First-principles data

V_Ta^0 in K3ScTa2O9 in P-3m1 (30-site supercell) was studied in DFT-HSE06, where its electronic density of states near the Fermi level (within about 0.4 eV) equals 0.355 states/eV per atom.
Co2WSiGe in Cmcm was studied in DFT-PBEsol, where its electronic density of states near the Fermi level (within about 0.4 eV) equals 0.782 states/eV per atom, its Γ-point frequency of the computational cell's topmost phonon branch equals 506.5 cm-1 and its mixing energy relative to Co2WSi2 and Co2WGe2 in the I4/mmm structure equals 7.514 meV per atom.
Neutral antisite vanadium on the nickel sublattice (10-fold site) in VNi5In in P4/mmm (28-site supercell) was studied in HISS, where its electronic density of states near the Fermi level (within about 0.4 eV) equals 0.232 states/eV per atom, its spin polarization near EF equals 5.97 %, its total spin magnetic moment of the cell equals 10.48 Bohr magnetons and its maximum local spin moment equals 2.053 Bohr magnetons.
Within DFT-PBEsol, Sc4AsTe2Se2 in C2/m is found to have an electronic density of states near the Fermi level (within about 0.4 eV) of 0.337 states/eV per atom, a shear modulus (VRH average) of 40.16 GPa, a modulus of elasticity (Hill average) of 98.29 GPa, a Γ-point frequency of the computational cell's topmost phonon branch of 248.9 cm-1, a mixing energy relative to Sc4AsSe4 and Sc4AsTe4 in the I4/m structure of 20.67 meV per atom and a ν_VRH of 0.224.
Within DFT-PBEsol, Sc6BiO12 in R-3 is found to have an electronic density of states near the Fermi level (within about 0.4 eV) of 0.564 states/eV per atom.
Sc substituting for Au in Au in Im-3m (1 in 32) was studied in DFT-r2SCAN, where its electronic density of states near the Fermi level (within about 0.4 eV) equals 0.260 states/eV per atom.
Within DFT-PBEsol, V_As^0 (site 1 of 2) in Sn4As3S in Cmmm (32-site supercell) is found to have an electronic density of states near the Fermi level (within about 0.4 eV) of 0.383 states/eV per atom.
ordered YTe0.5Se0.5 in P4mm was studied in DFT-HSE06, where its electronic density of states near the Fermi level (within about 0.4 eV) equals 0.417 states/eV per atom.
Ga substituting for Si (site 1 of 2) in Nb3WSi2C6 in P3m1 (1 in 6) was studied in r2SCAN+SOC, where its electronic density of states near the Fermi level (within about 0.4 eV) equals 0.388 states/eV per atom.
Pt substituting for Ni in MgNiSi3 in C2/m (1 in 10) was studied in DFT-HSE06, where its electronic density of states near the Fermi level (within about 0.4 eV) equals 0.197 states/eV per atom.
V_Si^0 in CaCo2SiP in I4mm (25-site supercell) was studied in DFT-PBEsol, where its electronic density of states near the Fermi level (within about 0.4 eV) equals 0.611 states/eV per atom.
Within vdW-DF2, a neutral Mg vacancy in MgZr2Pt2 in P4/mbm (30-atom cell) is found to have an electronic density of states near the Fermi level (within about 0.4 eV) of 0.684 states/eV per atom.
Within DFT-PBEsol, Pd_Ti in A15 Ti3Ir in Pm-3n (1/24 substitution) is found to have an electronic density of states near the Fermi level (within about 0.4 eV) of 1.212 states/eV per atom.
Within HSEsol, V_Se^0 (next to 1 Sn and 2 Ta) in TaSn2S4Se2 in P1 (36-site supercell) is found to have an electronic density of states near the Fermi level (within about 0.4 eV) of 0.158 states/eV per atom.
Within DFT-HSE06, Cu substituting for Os in OsSi in Pm-3m (1 in 16) is found to have an electronic density of states near the Fermi level (within about 0.4 eV) of 0.162 states/eV per atom.
Cu_Au in Heusler ZrAu2In (1/16 substitution) was studied in DFT-PBEsol, where its electronic density of states near the Fermi level (within about 0.4 eV) equals 0.362 states/eV per atom.
Y6LuGaO in F-43m was studied in DFT-HSE06, where its electronic density of states near the Fermi level (within about 0.4 eV) equals 0.569 states/eV per atom.
Within DFT-r2SCAN, O_N (site 3 of 6) in Ta3Nb4CN6 in I4mm (dopant: O, 3.33%) is found to have an electronic density of states near the Fermi level (within about 0.4 eV) of 0.367 states/eV per atom.
Sn_Al in Sc2ZnAl2 in P4/mbm (1/16 substitution) was studied in DFT-r2SCAN, where its electronic density of states near the Fermi level (within about 0.4 eV) equals 0.466 states/eV per atom.
BaPdRhCd in Pmn21 was studied in v2-sregTM, where its electronic density of states near the Fermi level (within about 0.4 eV) equals 0.642 states/eV per atom.
Within DFT-r2SCAN, Pt_Au (next to 11 Au and 1 Ti) in TiAu8 in I4/mmm (1/24 substitution) is found to have an electronic density of states near the Fermi level (within about 0.4 eV) of 0.644 states/eV per atom.
Within r2SCAN+SOC, CaPd6As4 in P-6m2 is found to have an electronic density of states near the Fermi level (within about 0.4 eV) of 0.501 states/eV per atom.
Au_Mg (14-fold site) in Mg3Ag4Al in I4/mmm (dopant: Au, 16.7%) was studied in DFT-HSE06, where its electronic density of states near the Fermi level (within about 0.4 eV) equals 0.238 states/eV per atom.
A neutral La interstitial in La5CSe4 in I4 (40-atom cell) was studied in DFT-HSE06, where its electronic density of states near the Fermi level (within about 0.4 eV) equals 0.373 states/eV per atom.
Within DFT-r2SCAN, CaLaN4 in C2 is found to have an electronic density of states near the Fermi level (within about 0.4 eV) of 0.455 states/eV per atom.
La2SbBr2 in P-3m1 was studied in r2SCAN+D3(BJ), where its electronic density of states near the Fermi level (within about 0.4 eV) equals 0.411 states/eV per atom.
Within DFT-PBEsol, Si_Ga in Ba2Pt5Ga4 in Fmmm (1/12 substitution) is found to have an electronic density of states near the Fermi level (within about 0.4 eV) of 0.383 states/eV per atom.
Within DFT-r2SCAN, Mn substituting for Co in Sc2RuCo in P4/mmm (1 in 8) is found to have an electronic density of states near the Fermi level (within about 0.4 eV) of 0.576 states/eV per atom, a spin polarization near EF of -26.75 %, a total spin magnetic moment of the cell of 5.867 Bohr magnetons and a maximum local spin moment of 3.725 Bohr magnetons.
H_i^0 in NbWMo2 in P4/mmm (32-site supercell) was studied in HISS, where its electronic density of states near the Fermi level (within about 0.4 eV) equals 0.355 states/eV per atom.
Within r2SCAN+D3(BJ)-ATM+SOC, a neutral Al-on-Hf antisite (site 2 of 5) in Hf12ZrAl3 in P4/mmm (32-atom cell) is found to have an electronic density of states near the Fermi level (within about 0.4 eV) of 0.931 states/eV per atom.
Within r2SCAN-L, La2Pd2In in P4/mbm is found to have an electronic density of states near the Fermi level (within about 0.4 eV) of 0.671 states/eV per atom.
In_V in pyrochlore Y2V2O7 (1/8 substitution) was studied in DFT-r2SCAN, where its electronic density of states near the Fermi level (within about 0.4 eV) equals 0.194 states/eV per atom, its spin polarization near EF equals 99.96 %, its total spin magnetic moment of the cell equals 6 Bohr magnetons and its maximum local spin moment equals 0.859 Bohr magnetons.